At the r²SCAN level, TiSn<sub>9</sub>O<sub>20</sub> (space group C2/m) shows a largest eigenvalue of κ<sub>lat</sub> (r2SCAN, phonon BTE, T = 300 K) of 28.06 W/mK.

According to r2SCAN+rVV10, InSb<sub>3</sub>Se<sub>6</sub> (space group R3m) has a bulk elastic modulus of 36 GPa.

At the r²SCAN level, ordered Hf<sub>0.125</sub>Zr<sub>0.875</sub> (space group P-6m2) shows a formation energy of 0.01 eV/atom.

At the r²SCAN level, Cu<sub>4</sub>TiTe<sub>4</sub> (space group I-42m) shows a net magnetic moment μ of 0.00 μ_B/atom.